Zr₅Pb₃Te (P6₃/mcm) / SOGGA11 / D(E) averaged from about 0.4 eV below to about 0.4 eV above EF 0.548 states/eV per atom
PdAl₅ (I4/mcm), nickel on the palladium site (Ni_Pd), 1 in 8 / HISS / D(E) averaged from about 0.4 eV below to about 0.4 eV above EF 0.206 states/eV per atom
A15 Nb₃Pt, zirconium on the platinum site (Zr_Pt), 1 in 8 / MS-PBEl / D(E) averaged from about 0.4 eV below to about 0.4 eV above EF 0.996 states/eV per atom
PtPd₈As₂ (P1̄), neutral palladium vacancy (V_Pd) (next to 2 As), 33-atom cell / SOGGA / D(E) averaged from about 0.4 eV below to about 0.4 eV above EF 0.737 states/eV per atom
Ti₅TaAl₆ (Cmmm), vanadium on the titanium site (next to 8 Al, 1 Ta and 3 Ti), 1 in 15 / HISS / D(E) averaged from about 0.4 eV below to about 0.4 eV above EF 0.433 states/eV per atom
Pt₈Te (I4/mmm), neutral platinum vacancy (V_Pt) (next to 10 Pt and 2 Te), 27-atom cell / r²SCAN+SOC / D(E) averaged from about 0.4 eV below to about 0.4 eV above EF 0.864 states/eV per atom
Mn₂Pd₅Cu (I4/mmm) / HISS / D(E) averaged from about 0.4 eV below to about 0.4 eV above EF 0.317 states/eV per atom / spin polarisation of the electronic states near the Fermi level -16.87 % / maximum atom-resolved spin moment 4.567 μB
MgPt₆Al (P4/mmm) / rev-vdW-DF2 / D(E) averaged from about 0.4 eV below to about 0.4 eV above EF 0.671 states/eV per atom
Ba2ZrTaO6 (Fm-3m) / v2-sregTM / D(E) averaged from about 0.4 eV below to about 0.4 eV above EF 0.202 states/eV per atom
beta-Ti₃Au, molybdenum on the gold site (Mo_Au), 25% Mo / SCAN / D(E) averaged from about 0.4 eV below to about 0.4 eV above EF 1.199 states/eV per atom
Y₃Zn₄Ga₄ (C2/m), neutral zinc vacancy (V_Zn), 33-atom cell / DFT (PBEsol) / D(E) averaged from about 0.4 eV below to about 0.4 eV above EF 0.370 states/eV per atom
Mg₇Au (Fm3̄m), neutral nitrogen at an interstitial site (Nᵢ), 64-atom cell / r2SCAN meta-GGA (remark: doubtful: the cell's symmetry or starting geometry may have kept it from a lower structure) / D(E) averaged from about 0.4 eV below to about 0.4 eV above EF 0.391 states/eV per atom